DFT results

- bare W(110), octylphosphonic acid adsorbed, 1.48 nm² cell, gas at 10 Pa: transition-state theory on r2SCAN+rVV10 (remark: crowded by its periodic images) log10 of the equilibrium fractional coverage by the intact molecule, ignoring reactions (250 °C) 0.0
- amorphous SiO$_2$ surface with an OH density of 4.1 nm⁻², tris(dimethylamino)silane adsorbed on a full inhibitor layer of (dimethylamino)trimethylsilane (bound by SiMe3(NMe2) + H* → SiC3H9* + C2H7N; 2.8 per nm²), less one molecule per cell,, 1.45 nm² cell, gas at 10 Pa: transition-state theory on rev-vdW-DF2//r2SCAN+rVV10 (remark: not checked against measurements; one patch of a glass that a learned potential made; the slab has a lower form; with estimated vibrations) log10 of the equilibrium fractional coverage by the intact molecule, ignoring reactions (250 °C) -9.1
- bare Ru(0001), tetrakis(dimethylamido)hafnium adsorbed on a full inhibitor layer of 3-hexyne (bound by hexyne → C6H9* + ½ H2; 3.2 per nm²), less one molecule per cell,, 1.57 nm² cell, gas at 10 Pa: transition-state theory on rev-vdW-DF2//r2SCAN+rVV10 (remark: not checked against measurements; a better pose may have been missed; with estimated vibrations) log10 of the equilibrium fractional coverage by the intact molecule, ignoring reactions (250 °C) -10.6
- amorphous Si3N4 with 4.3 NH2 and 4.3 NH per nm², thiophene adsorbed, 1.16 nm² cell, gas at 10 Pa: transition-state theory on HSE06-D3(BJ)//r2SCAN+rVV10 (remark: not checked against measurements; one patch of a glass that a learned potential made; the slab has a lower form) log10 of the equilibrium fractional coverage by the intact molecule, ignoring reactions (250 °C) -5.9